Simulation summary

Calculations on TaNb3O10 (Pm, monoclinic) with DFT-PBEsol (remark: doubtful: it includes the strain energy of another functional's geometry) yield an energy of mixing from Ta2O5 and Nb2O5 in the Pbam structure of 0.573 meV/atom.